Sr6N3H2Cl [P-3m1] | r²SCAN | average QTAIM atomic volume of Sr 19.8 Å³ | average QTAIM atomic volume of N 22.0 Å³ | average QTAIM atomic volume of H 17.4 Å³ | average QTAIM atomic volume of Cl 31.0 Å³
SrYAu2Ga2 [P-3m1] | r²SCAN | average QTAIM atomic volume of Sr 20.2 Å³ | average QTAIM atomic volume of Y 14.8 Å³ | average QTAIM atomic volume of Au 30.4 Å³ | average QTAIM atomic volume of Ga 20.9 Å³
Ca2Pt4Ga3 [Cmce] | r²SCAN | average QTAIM atomic volume of Ca 12.6 Å³ | average QTAIM atomic volume of Pt 23.7 Å³ | average QTAIM atomic volume of Ga 13.4 Å³
MgAu3Ge [P-1] | r²SCAN | average QTAIM atomic volume of Mg 5.8 Å³ | average QTAIM atomic volume of Au 22.3 Å³ | average QTAIM atomic volume of Ge 16.3 Å³